Calculated properties

According to PBEsol, monoclinic P21/c Hf$_{0.5}$Zr$_{0.5}$O$_{2}$ with 6.25% cation-site La doping and 1.56% of O sites vacant for charge compensation (film constrained in plane to the (111) net of the polar phase, biaxially strained by +3%, own lowest-energy orientation, alloy modeled by one Hf$_{15}$Zr$_{15}$La$_{2}$O$_{63}$ SQS) (remark: not checked against measurements) has a mean static permittivity (at fixed strain) of 21.7, a static permittivity normal to the film (at fixed strain, with its long axis at about 55° to the film's normal, its twofold axis at about 55° to the film's normal and the normal within its obtuse angle) of 21.4, a mean optical permittivity of 5.23, a lowest principal static permittivity (at fixed strain) of 18.0, a middle principal static permittivity (at fixed strain) of 22.2 and a highest principal static permittivity (at fixed strain) of 24.8.
At the PBEsol level, N impurity at the fcc-Cu Σ13(510)[001] STGB (solute concentration at the boundary of 1 atom/0.98 nm²) (remark: the same calculation in r2SCAN missed its lab check) shows a segregation energy from an interstitial site in bulk Cu (negative if bound) (most stable site) of -1.03 eV.
At the RPBE level, a Pt monomer on Mo(110) (remark: the same calculation in r2SCAN+rVV10 missed its lab check on metal adatoms) shows an adsorption energy from the free atom (negative if bound) of -5.699 eV.
At the ωB97X-D3(BJ) level, gaseous Ni(CO)(PH3) (name: carbonyl(phosphine)nickel) shows a Hirshfeld charge on the Ni atom of -0.15 e, a Hirshfeld charge on the carbonyl ligand of -0.07 e and a Hirshfeld charge on the phosphine ligand of 0.21 e.